Calculated properties

Calculations on cubic K₂NaIrF₆ (No. 225) with DFT-r2SCAN yield a number of 3p electrons per potassium atom in filled states of 6.0, a potassium 3p band centre (filled states only, valence band top at zero) of -13.15 eV, a number of 5d electrons per iridium atom in filled states of 7.0, an iridium 5d band centre (filled states only, valence band top at zero) of -1.88 eV, a number of 2p electrons per fluorine atom in filled states of 5.7 and a fluorine 2p band centre (filled states only, valence band top at zero) of -4.97 eV.
With r2SCAN+U, we obtain for triclinic Fe₄Ti₂O₉ (No. 2) an elastic modulus c44 of 75.4 GPa, an elastic modulus c55 of 81.1 GPa, an elastic modulus c66 of 64.5 GPa, an elastic modulus c14 of -11.3 GPa, an elastic modulus c15 of -11.8 GPa and an elastic modulus c16 of -7.0 GPa.
With r2SCAN+rVV10 shifted to the HSE06 gap, we obtain for triclinic C₇H₇NO₃S (No. 2) a direct absorption onset at α = 1 μm⁻¹ of 2.99 eV, a computed offset of the absorption onset above the band gap of 0.07 eV, a direct absorption onset at α = 10 μm⁻¹ of 3.06 eV, a direct optical absorption coefficient α at λ = 589 nm of 0.00 per μm and an ideal PCE at 0.5 μm absorber thickness (direct transitions only) of 4.0 %.
With DFT-r2SCAN, we obtain for tetragonal ScAg₈ (No. 139) a G-modulus of 26.5 GPa, a Young's modulus (Y) of 73.1 GPa, a ν of 0.38, a crystallographic density D_x of 9.46 g/cc, a bulk modulus −V(∂P/∂V) of 99.7 GPa and a universal anisotropy factor A_U of 2.0.
Calculations on trigonal CsRhCdH₆ (No. 149) with DFT-r2SCAN yield an effective mass of electrons in the (001) plane of 0.97 m₀ and an electron effective mass along [001] of 2.3 m₀.
Calculations on monoclinic Zr₂W₂C₃ (No. 12) with DFT-r2SCAN yield a bulk modulus B_0 of 235 GPa.
Calculations on tetragonal Ba₄Bi₂O (No. 107) with r2SCAN+rVV10 yield a number of 5p electrons per barium atom in filled states of 5.9, a barium 5p band centre (filled states only, valence band top at zero) of -13.54 eV, a number of 6s electrons per bismuth atom in filled states of 1.8, a bismuth 6s band centre (filled states only, valence band top at zero) of -9.53 eV, a number of 6p electrons per bismuth atom in filled states of 4.8 and a bismuth 6p band centre (filled states only, valence band top at zero) of -1.03 eV.
With DFT-r2SCAN, we obtain for tetragonal Sr₂MgRh₄Sn₃ (No. 115) a reflectance at 450 nm of 57 %, a reflectance at 550 nm of 53 %, a reflectance at 633 nm of 58 % and a reflectance at 650 nm of 59 %.